{"compound": "Fe2As3Se", "space_group": "Pm", "method": "r²SCAN", "calculated electronic band gap [eV]": 0.00}